Compound & Symmetry & Method & Remark & Residual resistivity per at.% of excess Ta (dilute limit, with Si vacancy as the compensating defect) [μΩ cm] \\
\hline
ditantalum silicide & No. 140 & PBEsol + defect scattering theory & not checked against measurements; this defect holds the excess only below a site fraction of about 2e-07 at 400 °C; spin-orbit coupling would change it & 43.2 \\